## atomic Cl adsorbed on Ru/Si-terminated CsCl-type RuSi(110) precovered with 12.3 F per nm², 0.97 nm² cell
rev-vdW-DF2 results
remark: the surface itself rearranges; the layer rearranges into a lower form than its reference; the layer has a lower arrangement that the search missed; may include a further rebuilding of the surface
shortest bond from adsorbate Cl to surface Si: 2.33 Å
shortest bond from adsorbate Cl to surface Ru: 2.54 Å